DFT results

Compound, Symmetry, Theory, E_form [eV per atom], expt.
ordered CsHg2.5Cd0.5, Cmcm, r2SCAN+rVV10, -0.15, -
Y4MgGe3, P-31m, r²SCAN, -0.82, -
Li2WO4 (lithium tungstate), I-4, r²SCAN, -2.35, "Li2WO4 (trigonal, R-3): formation enthalpy -2.375 eV/atom"
Ni3AgN, Pm-3m, r²SCAN, 0.01, -
TaPd2, Immm, GGA-PBEsol, -0.50, -
Rb3Ga5Al4, I-4m2, r²SCAN, -0.15, -
RbNbBr6, I-4, r2SCAN+rVV10, -1.27, -
Hf3Hg2B4, P-3m1, LDA, -0.79, -
Ti3SnC, Pm-3m, r2SCAN+rVV10, -0.68, -
KNaHF, R3m, r2SCAN+rVV10, -1.60, -
HfNbSi, Pnma, GGA-PBEsol, -0.77, -
RbClO3 (rubidium chlorate), R3m, HSE06, -0.69, formation enthalpy -392 kJ/mol (298 K)
Pb2VO2(SeO3)2Cl, P21, r²SCAN, -1.47, -
HgCdAsBr, Pmma, r2SCAN+D4, -0.44, -
Au3PbSi, Amm2, GGA-PBEsol, -0.05, -
SnBO2F, C2, r2SCAN+rVV10, -2.24, -
AgAlSnS4, I-4, r2SCAN+rVV10, -0.69, -
ScTaS4, I-4, r²SCAN, -1.31, -
TlCuI2, I4/mcm, r2SCAN+rVV10, -0.43, -
Ga3SbTe2, P3m1, r2SCAN+rVV10, -0.31, -
Li3Sn, R-3m, r²SCAN, -0.38, -
Na2Li2PdH4, I4/mmm, r²SCAN, -0.37, -
KNbMoO6, R3m, r²SCAN, -2.44, -
Sr2InI4Br, I4/mcm, r2SCAN+rVV10, -1.64, -
Na2MgCdP2, Ibam, r2SCAN+rVV10, -0.59, -
Na4Mg4Bi3Sb, Pmc21, r²SCAN, -0.52, -
MgPtSn, P42/mmc, r²SCAN, -0.73, -
NbOCl3·H2O, P21/m, PBE0, -1.55, -
Lu2NiCO2, Immm, r2SCAN+rVV10, -2.14, -
Ca3PbSe4, I4/mmm, r2SCAN+rVV10, -1.91, -
KGeF3, Pnma, r²SCAN, -2.62, -
BaAg2S2, P-3m1, optB86b-vdW, -0.94, -